Computed values

AlFe2Mn (Immm, orthorhombic); DFT (r2SCAN); number of electrons in occupied 3d states per Fe atom 6.8; occupied Fe 3d band center relative to the Fermi level -2.53 eV; number of electrons in occupied 3d states per Mn atom 5.7; occupied Mn 3d band center relative to the Fermi level -2.77 eV; number of electrons in occupied 3p states per Al atom 2.7; occupied Al 3p band center relative to the Fermi level -3.60 eV
ZrPdGa5 (P4/mmm); DFT (r2SCAN); number of electrons in occupied 4p states per Ga atom 2.0; occupied Ga 4p band center relative to the Fermi level -4.19 eV
Ga3Pt7 (C2/m, monoclinic); DFT (r2SCAN); number of electrons in occupied 5d states per Pt atom 9.0; occupied Pt 5d band center relative to the Fermi level -3.38 eV; number of electrons in occupied 4s states per Ga atom 1.2; occupied Ga 4s band center relative to the Fermi level -7.68 eV; number of electrons in occupied 4p states per Ga atom 2.2; occupied Ga 4p band center relative to the Fermi level -4.88 eV
CaLa2Ag9 (R-3m); DFT (r2SCAN); number of electrons in occupied 5d states per La atom 2.4; occupied La 5d band center relative to the Fermi level -2.05 eV; number of electrons in occupied 4f states per La atom 0.2; occupied La 4f band center relative to the Fermi level -1.88 eV; number of electrons in occupied 4d states per Ag atom 9.8; occupied Ag 4d band center relative to the Fermi level -4.99 eV
Cu14PdPt (Amm2, orthorhombic); DFT (r2SCAN); number of electrons in occupied 4d states per Pd atom 9.5; occupied Pd 4d band center relative to the Fermi level -3.20 eV; number of electrons in occupied 5d states per Pt atom 9.2; occupied Pt 5d band center relative to the Fermi level -3.46 eV; number of electrons in occupied 3d states per Cu atom 9.8; occupied Cu 3d band center relative to the Fermi level -2.85 eV
Ga2NiY (Cmcm, orthorhombic); DFT (r2SCAN); number of electrons in occupied 4p states per Ga atom 2.3; occupied Ga 4p band center relative to the Fermi level -2.93 eV
Cl4CuRb3 (Pmn21, orthorhombic); r²SCAN+rVV10; number of electrons in occupied 4p states per Rb atom 6.0; mean energy of the filled rubidium 4p states measured from the valence band edge -10.65 eV; number of electrons in occupied 3d states per Cu atom 9.8; mean energy of the filled copper 3d states measured from the valence band edge -0.68 eV; number of electrons in occupied 3p states per Cl atom 5.8; mean energy of the filled chlorine 3p states measured from the valence band edge -3.04 eV
Dy2Rb3S6Sm (C2/m, monoclinic); r²SCAN+rVV10; number of electrons in occupied 4p states per Rb atom 6.0; mean energy of the filled rubidium 4p states measured from the valence band edge -10.10 eV; number of electrons in occupied 5d states per Sm atom 1.8; number of electrons in occupied 5d states per Dy atom 1.8; number of electrons in occupied 3p states per S atom 4.9; mean energy of the filled sulfur 3p states measured from the valence band edge -1.39 eV
Zr5CuIn4 (P4/mmm); DFT (r2SCAN); number of electrons in occupied 4d states per Zr atom 3.2; occupied Zr 4d band center relative to the Fermi level -1.64 eV; number of electrons in occupied 3d states per Cu atom 9.6; occupied Cu 3d band center relative to the Fermi level -3.35 eV; number of electrons in occupied 5s states per In atom 1.1; occupied In 5s band center relative to the Fermi level -6.19 eV
F6InLiTl2 (Fm-3m, cubic); DFT (r2SCAN); number of electrons in occupied 5p states per In atom 0.6; mean energy of the filled indium 5p states measured from the valence band edge -4.01 eV; number of electrons in occupied 2p states per F atom 5.6; mean energy of the filled fluorine 2p states measured from the valence band edge -2.65 eV
orthorhombic FeGaO3; r²SCAN+U; number of electrons in occupied 2p states per O atom 5.1; mean energy of the filled oxygen 2p states measured from the valence band edge -2.89 eV
Au2CuPd3 (Cmmm, orthorhombic); DFT (r2SCAN); number of electrons in occupied 4d states per Pd atom 9.4; occupied Pd 4d band center relative to the Fermi level -2.19 eV; number of electrons in occupied 3d states per Cu atom 9.8; occupied Cu 3d band center relative to the Fermi level -1.97 eV; number of electrons in occupied 5d states per Au atom 9.7; occupied Au 5d band center relative to the Fermi level -4.12 eV
CaF11Sn2 (Ibam, orthorhombic); DFT (r2SCAN); number of electrons in occupied 5s states per Sn atom 0.5; mean energy of the filled tin 5s states measured from the valence band edge -5.94 eV; number of electrons in occupied 5p states per Sn atom 0.6; mean energy of the filled tin 5p states measured from the valence band edge -3.35 eV; number of electrons in occupied 2p states per F atom 5.6; mean energy of the filled fluorine 2p states measured from the valence band edge -1.69 eV
Ag2EuTe2 (P-3m1, trigonal); r²SCAN+rVV10; number of electrons in occupied 4d states per Ag atom 9.8; mean energy of the filled silver 4d states measured from the valence band edge -5.20 eV; number of electrons in occupied 5d states per Eu atom 1.5; number of electrons in occupied 4f states per Eu atom 7.0; mean energy of the filled europium 4f states measured from the valence band edge -0.31 eV; number of electrons in occupied 5s states per Te atom 1.7
GaMnNbO6 (P42nm, tetragonal); r²SCAN+U; number of electrons in occupied 3d states per Mn atom 4.7; mean energy of the filled manganese 3d states measured from the valence band edge -4.24 eV; number of electrons in occupied 4s states per Ga atom 0.5; mean energy of the filled gallium 4s states measured from the valence band edge -6.36 eV; number of electrons in occupied 4p states per Ga atom 0.7; mean energy of the filled gallium 4p states measured from the valence band edge -4.41 eV
CdGaF5·7H2O (P-1, triclinic); r²SCAN+rVV10; number of electrons in occupied 2p states per O atom 5.1; mean energy of the filled oxygen 2p states measured from the valence band edge -3.22 eV; number of electrons in occupied 1s states per H atom 0.3; mean energy of the filled hydrogen 1s states measured from the valence band edge -6.32 eV; number of electrons in occupied 2p states per F atom 5.6; mean energy of the filled fluorine 2p states measured from the valence band edge -2.39 eV